Simulation summary

With WC, we obtain for the (001) surface of rutile-type PdF2 in P42/mnm (6.9 Å film) a work function of 5.51 eV.

With optB88-vdW, we obtain for Y substituting for Zr in C15 ZrCo2 in Fd-3m (1 in 8) an average DOS within approximately ±0.4 eV of the Fermi level of 1.245 states/eV per atom.

With GGA-PBEsol, we obtain for a (100)-oriented slab of FePtNi (thickness ≈ 8 Å, indices referred to the ordered cell, Pd substituted for the outermost Fe) a mean nearest-neighbour (NN) spacing of 2.522 Å, a thickness between the outermost atoms of 6.524 Å and a substituent–host NN distance in the slab of 2.537 Å.

With BLYP, we obtain for KBiSe2(11-20) surface in R3m (film 8.4 angstroms in thickness) an E_vac − E_CBM of 2.43 eV.

Calculations on cadmium at the magnesium position (Cd_Mg) in bridgmanite (MgSiO3) in Pnma (substituted fraction x = 1/8) with HSE yield a calculated largest energy gap near the Fermi level of 7.353 eV and a calculated energy gap between occupied and unoccupied states of 7.353 eV. Experiment gives undoped MgSiO3 (enstatite, Pbca) a band gap of 8.8 eV (300 K, normal-incidence specular reflectance).

With GGA-PBEsol, we obtain for CaPb2Te3(10-10) surface in P-3m1 (film 11.8 angstroms in thickness) an E_vac − E_CBM of 4.03 eV.

With r²SCAN, we obtain for gold at the silver position (Au_Ag) in Ba2AgZn3 in Fmmm (substituted fraction x = 1/4) an average DOS within approximately ±0.4 eV of the Fermi level of 0.691 states/eV per atom.

Calculations on a neutral chlorine vacancy defect (Vac_Cl) in a sheet of ZrCl (cell size N_atoms = 36) with r²SCAN yield an average DOS within approximately ±0.4 eV of the Fermi level of 0.480 states/eV per atom.

With HSE, we obtain for ordered Ga0.5Al0.5As0.5Sb0.5(100) surface in Pmm2 (film 14.6 angstroms in thickness) a calculated E_g^dir of 1.238 eV.

Calculations on Ti2TaMo6 in C2/m with optB88-vdW (remark: doubtful: it includes the strain energy of another functional's geometry) yield a formation enthalpy of -0.09 eV atom⁻¹.

Calculations on Sr3Ca4Zn in P4/mmm with HSE yield a calculated bandgap energy of 0.00 eV.

Calculations on Au4In2SnSb in Pmm2 with r²SCAN (remark: doubtful: the cell and its end members may not have kept one structure) yield an enthalpy of mixing ΔH_mix from the Pmm2 end members Au4In3Sb and Au4Sn3Sb of 3.630 meV/atom.